Computed values

Crystal & Case & Method & Remark & Gallium-69 contact hyperfine constant [MHz] & ⁶⁹Ga anisotropic hyperfine parameter b (A∥ = a + 2b) [MHz] \\
\hline
hexagonal gallium(III) nitride & Ir at an interstitial site, charge 0, spin 1/2, about Cs symmetry, nucleus: Ga with 4 N at 1.95 to 1.99 Å and 1 Ir at 2.58 Å, 2.58 Å from the atom with the most spin, mean of 2 alike & DD-PBE0 on HSE06 geometries & the isotropic part lacks core polarization & -11.8 & 0.62 \\
monoclinic gallia & F–Zn complex (F$_\text{O}$–Zn$_\text{Ga}$), charge +1, spin 1/2, on the Ga site with 4 O at a mean 1.84 Å and the O site with 3 Ga at a mean 1.91 Å, about C1 symmetry, nucleus: Ga with 4 O at 1.82 to 1.90 Å, 1.9 Å from the atom with the most spin & PBEsol on HSE06 geometries & the isotropic part lacks core polarization & -49.3 & -1.24 \\